Computed values

Formula	Space group	Functional	Density of electronic states g(E) within roughly 0.2 eV on either side of the Fermi level [states/eV per atom]
HfSnSe4	C2/m, No. 12	LDA	0.265